We ran r2SCAN + spin-orbit coupling + Boltzmann transport with a constant mean free path on La2B3Br (space group P-6m2) (r2SCAN structure) (remark: the same calculation in r2SCAN missed its lab check; the mean Hall coefficient's sign depends on the scattering that is assumed) and found that its initial slope dρ_H/dB of the ordinary Hall resistivity for B ∥ a at 295 K (negative if electron-like) is -9.35 ×10⁻¹⁰ m³/C, its weak-field ordinary Hall constant at 295 K for a c-axis field (positive if hole-like) is 1.97 ×10⁻¹⁰ m³/C and its ordinary Hall coefficient R0 in the weak-field limit at 295 K, averaged over directions (negative for electron-like carriers) is -5.58 ×10⁻¹⁰ m³/C.
We ran r2SCAN + spin-orbit coupling + Boltzmann transport with a constant mean free path on ullmannite-type NiSbSe (DFT-r2SCAN optimised crystal structure) (remark: the same calculation in r2SCAN missed its lab check; the mean Hall coefficient's sign depends on the scattering that is assumed) and found that its weak-field ordinary Hall coefficient at 295 K is 3.17 ×10⁻¹⁰ m³/C.
When TaNi2TeSe (space group Pnma, orthorhombic) (r2SCAN cell and atomic positions, with c > a > b) is calculated with r2SCAN + spin-orbit coupling + Boltzmann transport with a constant mean free path (remark: the same calculation in r2SCAN missed its lab check; without dispersion, so weakly bound layers or chains may lie too far apart; a component's sign depends on the scattering that is assumed; so anisotropic that a polycrystal's value can lie far from the mean; numerically unsure, as it hardly conducts in one direction), the initial slope dρ_H/dB of the ordinary Hall resistivity for B ∥ a at 295 K (negative if electron-like) is 3.52 ×10⁻¹⁰ m³/C, the low-field Hall coefficient R0 for H ∥ b at T = 295 K is 0.627 ×10⁻¹⁰ m³/C, the weak-field ordinary Hall constant at 295 K for a c-axis field (positive if hole-like) is 5.81 ×10⁻¹⁰ m³/C and the ordinary Hall coefficient R0 in the weak-field limit at 295 K, averaged over directions (negative for electron-like carriers) is 3.32 ×10⁻¹⁰ m³/C.
We ran PBEsol + Boltzmann transport with a constant relaxation time on BaCd (space group Pm-3m, cubic) (DFT-r2SCAN optimised crystal structure) (remark: the same calculation in r2SCAN missed its lab check on Hall coefficients for a constant mean free path) and found that its weak-field ordinary Hall coefficient at 295 K is 0.635 ×10⁻¹⁰ m³/C.
When LuRe2 (space group P63/mmc) (r2SCAN structure) is calculated with r2SCAN + spin-orbit coupling + Boltzmann transport with a constant mean free path (remark: the same calculation in r2SCAN missed its lab check; the mean Hall coefficient's sign depends on the scattering that is assumed), the initial slope dρ_H/dB of the ordinary Hall resistivity for B ∥ a at 295 K (negative if electron-like) is 0.053 ×10⁻¹⁰ m³/C, the weak-field ordinary Hall constant at 295 K for a c-axis field (positive if hole-like) is 1.51 ×10⁻¹⁰ m³/C and the ordinary Hall coefficient R0 in the weak-field limit at 295 K, averaged over directions (negative for electron-like carriers) is 0.540 ×10⁻¹⁰ m³/C.
When HfMoSi (space group Pnma) (r2SCAN structure, axes b < a < c) is calculated with r2SCAN + Boltzmann transport with a constant relaxation time (remark: this method missed its lab check on Hall coefficients for a constant mean free path; a component's sign depends on the scattering that is assumed), the initial slope dρ_H/dB of the ordinary Hall resistivity for B ∥ a at 295 K (negative if electron-like) is -1.81 ×10⁻¹⁰ m³/C, the low-field Hall coefficient R0 for H ∥ b at T = 295 K is -6.82 ×10⁻¹⁰ m³/C, the weak-field ordinary Hall constant at 295 K for a c-axis field (positive if hole-like) is 1.81 ×10⁻¹⁰ m³/C and the ordinary Hall coefficient R0 in the weak-field limit at 295 K, averaged over directions (negative for electron-like carriers) is -2.27 ×10⁻¹⁰ m³/C.
We ran HSE06 + Boltzmann transport with a constant relaxation time on CaTl3 (space group Pm-3m, cubic) (DFT-r2SCAN optimised crystal structure) (remark: the same calculation in r2SCAN missed its lab check on Hall coefficients for a constant mean free path) and found that its weak-field ordinary Hall coefficient at 295 K is -1.14 ×10⁻¹⁰ m³/C.
We ran LAK + Boltzmann transport with a constant relaxation time on Hf3As2 (space group Pnma, orthorhombic) (r2SCAN-optimized geometry with lattice parameters b < c < a) (remark: the same calculation in r2SCAN missed its lab check on Hall coefficients for a constant mean free path) and found that its initial slope dρ_H/dB of the ordinary Hall resistivity for B ∥ a at 295 K (negative if electron-like) is -8.54 ×10⁻¹⁰ m³/C, its low-field Hall coefficient R0 for H ∥ b at T = 295 K is -31.7 ×10⁻¹⁰ m³/C, its weak-field ordinary Hall constant at 295 K for a c-axis field (positive if hole-like) is -0.460 ×10⁻¹⁰ m³/C and its ordinary Hall coefficient R0 in the weak-field limit at 295 K, averaged over directions (negative for electron-like carriers) is -13.6 ×10⁻¹⁰ m³/C.
We ran HSE06 + Boltzmann transport with a constant mean free path on SrPtIn4 (space group Cmcm, orthorhombic) (r2SCAN-optimized geometry with lattice parameters a < c < b) (remark: the same calculation in r2SCAN missed its lab check; a component's sign depends on the scattering that is assumed) and found that its initial slope dρ_H/dB of the ordinary Hall resistivity for B ∥ a at 295 K (negative if electron-like) is -0.819 ×10⁻¹⁰ m³/C, its low-field Hall coefficient R0 for H ∥ b at T = 295 K is 0.743 ×10⁻¹⁰ m³/C, its weak-field ordinary Hall constant at 295 K for a c-axis field (positive if hole-like) is 2.89 ×10⁻¹⁰ m³/C and its ordinary Hall coefficient R0 in the weak-field limit at 295 K, averaged over directions (negative for electron-like carriers) is 0.939 ×10⁻¹⁰ m³/C.
We ran LAK + Boltzmann transport with a constant relaxation time on CsCl-type PdAl (DFT-r2SCAN optimised crystal structure) (remark: the same calculation in r2SCAN missed its lab check on Hall coefficients for a constant mean free path) and found that its weak-field ordinary Hall coefficient at 295 K is 0.475 ×10⁻¹⁰ m³/C.
When TaCoSi (space group Pnma, orthorhombic) (r2SCAN cell and atomic positions, with c > a > b) is calculated with PBEsol + Boltzmann transport with a constant mean free path (remark: the same calculation in r2SCAN missed its lab check; the mean Hall coefficient's sign depends on the scattering that is assumed), the initial slope dρ_H/dB of the ordinary Hall resistivity for B ∥ a at 295 K (negative if electron-like) is -11.4 ×10⁻¹⁰ m³/C, the low-field Hall coefficient R0 for H ∥ b at T = 295 K is 14.9 ×10⁻¹⁰ m³/C, the weak-field ordinary Hall constant at 295 K for a c-axis field (positive if hole-like) is 19.4 ×10⁻¹⁰ m³/C and the ordinary Hall coefficient R0 in the weak-field limit at 295 K, averaged over directions (negative for electron-like carriers) is 7.63 ×10⁻¹⁰ m³/C.
We ran LAK + Boltzmann transport with a constant relaxation time on BaTl2 (space group P6_3/mmc, hexagonal) (DFT-r2SCAN optimised crystal structure) (remark: the same calculation in r2SCAN missed its lab check on Hall coefficients for a constant mean free path; the mean Hall coefficient's sign depends on the scattering that is assumed) and found that its initial slope dρ_H/dB of the ordinary Hall resistivity for B ∥ a at 295 K (negative if electron-like) is -6.42 ×10⁻¹⁰ m³/C, its weak-field ordinary Hall constant at 295 K for a c-axis field (positive if hole-like) is -60.5 ×10⁻¹⁰ m³/C and its ordinary Hall coefficient R0 in the weak-field limit at 295 K, averaged over directions (negative for electron-like carriers) is -24.5 ×10⁻¹⁰ m³/C.
When η-AuSn4 (space group Ccce) (r2SCAN structure, axes c < a < b) is calculated with HSE06 + Boltzmann transport with a constant mean free path (remark: the same calculation in r2SCAN missed its lab check), the initial slope dρ_H/dB of the ordinary Hall resistivity for B ∥ a at 295 K (negative if electron-like) is 1.15 ×10⁻¹⁰ m³/C, the low-field Hall coefficient R0 for H ∥ b at T = 295 K is -0.921 ×10⁻¹⁰ m³/C, the weak-field ordinary Hall constant at 295 K for a c-axis field (positive if hole-like) is -1.04 ×10⁻¹⁰ m³/C and the ordinary Hall coefficient R0 in the weak-field limit at 295 K, averaged over directions (negative for electron-like carriers) is -0.270 ×10⁻¹⁰ m³/C.
We ran PBEsol + Boltzmann transport with a constant mean free path on C15 LaRh2 (DFT-r2SCAN optimised crystal structure) (remark: the same calculation in r2SCAN missed its lab check) and found that its weak-field ordinary Hall coefficient at 295 K is 2.29 ×10⁻¹⁰ m³/C.
We ran r2SCAN + Boltzmann transport with a constant relaxation time on Y5Si3H (space group P6_3/mcm, hexagonal) (DFT-r2SCAN optimised crystal structure) (remark: this method missed its lab check on Hall coefficients for a constant mean free path; a lower, magnetic state may exist; the mean Hall coefficient's sign depends on the scattering that is assumed; so anisotropic that a polycrystal's value can lie far from the mean) and found that its initial slope dρ_H/dB of the ordinary Hall resistivity for B ∥ a at 295 K (negative if electron-like) is -13.4 ×10⁻¹⁰ m³/C, its weak-field ordinary Hall constant at 295 K for a c-axis field (positive if hole-like) is 24.5 ×10⁻¹⁰ m³/C and its ordinary Hall coefficient R0 in the weak-field limit at 295 K, averaged over directions (negative for electron-like carriers) is -0.794 ×10⁻¹⁰ m³/C.
We ran HSE06 + Boltzmann transport with a constant mean free path on Li2AgGe (space group R-3m, rhombohedral) (DFT-r2SCAN optimised crystal structure) (remark: the same calculation in r2SCAN missed its lab check; so anisotropic that a polycrystal's value can lie far from the mean) and found that its initial slope dρ_H/dB of the ordinary Hall resistivity for B ∥ a at 295 K (negative if electron-like) is 4.09 ×10⁻¹⁰ m³/C, its weak-field ordinary Hall constant at 295 K for a c-axis field (positive if hole-like) is 3.96 ×10⁻¹⁰ m³/C and its ordinary Hall coefficient R0 in the weak-field limit at 295 K, averaged over directions (negative for electron-like carriers) is 4.05 ×10⁻¹⁰ m³/C.
When Ta5Ni4P4 (space group I4/m) (r2SCAN structure) is calculated with r2SCAN + Boltzmann transport with a constant mean free path (remark: this method missed its lab check), the initial slope dρ_H/dB of the ordinary Hall resistivity for B ∥ a at 295 K (negative if electron-like) is 2.62 ×10⁻¹⁰ m³/C, the weak-field ordinary Hall constant at 295 K for a c-axis field (positive if hole-like) is 2.39 ×10⁻¹⁰ m³/C and the ordinary Hall coefficient R0 in the weak-field limit at 295 K, averaged over directions (negative for electron-like carriers) is 2.54 ×10⁻¹⁰ m³/C.
We ran r2SCAN + spin-orbit coupling + Boltzmann transport with a constant relaxation time on ZrRhGe (space group Pnma) (r2SCAN structure, axes b < a < c) (remark: the same calculation in r2SCAN missed its lab check on Hall coefficients for a constant mean free path) and found that its initial slope dρ_H/dB of the ordinary Hall resistivity for B ∥ a at 295 K (negative if electron-like) is -0.626 ×10⁻¹⁰ m³/C, its low-field Hall coefficient R0 for H ∥ b at T = 295 K is 1.81 ×10⁻¹⁰ m³/C, its weak-field ordinary Hall constant at 295 K for a c-axis field (positive if hole-like) is 1.73 ×10⁻¹⁰ m³/C and its ordinary Hall coefficient R0 in the weak-field limit at 295 K, averaged over directions (negative for electron-like carriers) is 0.974 ×10⁻¹⁰ m³/C.
When YAg (space group Pm-3m, cubic) (DFT-r2SCAN optimised crystal structure) is calculated with r2SCAN + spin-orbit coupling + Boltzmann transport with a constant mean free path (remark: the same calculation in r2SCAN missed its lab check), the weak-field ordinary Hall coefficient at 295 K is 1.14 ×10⁻¹⁰ m³/C.
We ran PBEsol + Boltzmann transport with a constant mean free path on Pt2Al (space group Pnma, orthorhombic) (r2SCAN cell and atomic positions, with c > a > b) (remark: the same calculation in r2SCAN missed its lab check; a component's sign depends on the scattering that is assumed) and found that its initial slope dρ_H/dB of the ordinary Hall resistivity for B ∥ a at 295 K (negative if electron-like) is 1.11 ×10⁻¹⁰ m³/C, its low-field Hall coefficient R0 for H ∥ b at T = 295 K is 2.87 ×10⁻¹⁰ m³/C, its weak-field ordinary Hall constant at 295 K for a c-axis field (positive if hole-like) is -0.646 ×10⁻¹⁰ m³/C and its ordinary Hall coefficient R0 in the weak-field limit at 295 K, averaged over directions (negative for electron-like carriers) is 1.11 ×10⁻¹⁰ m³/C.
When Os (space group P6_3/mmc, hexagonal) (DFT-r2SCAN optimised crystal structure) is calculated with r2SCAN + Boltzmann transport with a constant relaxation time (remark: this method missed its lab check on Hall coefficients for a constant mean free path; the mean Hall coefficient's sign depends on the scattering that is assumed), the initial slope dρ_H/dB of the ordinary Hall resistivity for B ∥ a at 295 K (negative if electron-like) is 0.345 ×10⁻¹⁰ m³/C, the weak-field ordinary Hall constant at 295 K for a c-axis field (positive if hole-like) is -0.096 ×10⁻¹⁰ m³/C and the ordinary Hall coefficient R0 in the weak-field limit at 295 K, averaged over directions (negative for electron-like carriers) is 0.198 ×10⁻¹⁰ m³/C.
We ran LAK + Boltzmann transport with a constant relaxation time on LiTi3S6 (space group P-3m1, trigonal) (DFT-r2SCAN optimised crystal structure) (remark: the same calculation in r2SCAN missed its lab check on Hall coefficients for a constant mean free path; without dispersion, so weakly bound layers or chains may lie too far apart; so anisotropic that a polycrystal's value can lie far from the mean; numerically unsure, as it hardly conducts in one direction) and found that its initial slope dρ_H/dB of the ordinary Hall resistivity for B ∥ a at 295 K (negative if electron-like) is -12.5 ×10⁻¹⁰ m³/C, its weak-field ordinary Hall constant at 295 K for a c-axis field (positive if hole-like) is -5.74 ×10⁻¹⁰ m³/C and its ordinary Hall coefficient R0 in the weak-field limit at 295 K, averaged over directions (negative for electron-like carriers) is -10.3 ×10⁻¹⁰ m³/C.
We ran LAK + Boltzmann transport with a constant mean free path on LaIrSi3 (space group I4mm, tetragonal) (DFT-r2SCAN optimised crystal structure) (remark: the same calculation in r2SCAN missed its lab check) and found that its initial slope dρ_H/dB of the ordinary Hall resistivity for B ∥ a at 295 K (negative if electron-like) is 1.27 ×10⁻¹⁰ m³/C, its weak-field ordinary Hall constant at 295 K for a c-axis field (positive if hole-like) is 2.44 ×10⁻¹⁰ m³/C and its ordinary Hall coefficient R0 in the weak-field limit at 295 K, averaged over directions (negative for electron-like carriers) is 1.66 ×10⁻¹⁰ m³/C.
When Lu4C7 (space group P2_1/c, monoclinic) (r2SCAN-optimized geometry with lattice parameters a < c < b) is calculated with r2SCAN + spin-orbit coupling + Boltzmann transport with a constant mean free path (remark: the same calculation in r2SCAN missed its lab check; its Fermi surface is small, so slight doping could change this greatly; it has a gap, or nearly one, in some functional, so may be no metal; the mean Hall coefficient's sign depends on the scattering that is assumed; so anisotropic that a polycrystal's value can lie far from the mean), the ordinary Hall coefficient R0 in the weak-field limit at 295 K, averaged over directions (negative for electron-like carriers) is 16.8 ×10⁻¹⁰ m³/C.